DFT results

monoclinic Sn<sub>2</sub>Be<sub>2</sub>P<sub>3</sub>As [C2], +2.4% biaxial strain in the (001) plane by PBEsol (remark: doubtful) => static permittivity 14
monoclinic AuNa<sub>4</sub>IBrCl [P2/m] by PBEsol => static permittivity 8
rhombohedral Al<sub>4</sub>MgAs<sub>4</sub>Se [R3m], on the lattice of CdAl4As4Se by PBEsol => static permittivity 11
trigonal magnesium orthogermanate (Mg<sub>2</sub>GeO<sub>4</sub>) [P-3m1], on the lattice of Mg2SiO4 by r2SCAN => static permittivity 7
tetragonal Ga<sub>2</sub>SiS [I-42d], -1% uniaxial strain along [100] by PBEsol => static permittivity 16
monoclinic V<sub>2</sub>CdZnCu<sub>2</sub>O<sub>8</sub> [C2/m] by r2SCAN => static permittivity 17
LaCuSnS3 [Ama2] by PBEsol => static permittivity 24
CF-type calcium monoaluminate by PBEsol => static permittivity 12
tetragonal InScAg<sub>2</sub>S<sub>4</sub> [I-4], +2.4% shear strain between [001] and [100] by r2SCAN => static permittivity 9
NaRhS2 [P-3m1] by PBEsol (remark: doubtful) => static permittivity 14
Zn3PI3 [Pm] by PBEsol => static permittivity 9
rhombohedral YCsSe<sub>2</sub> [R-3m] by PBEsol => static permittivity 13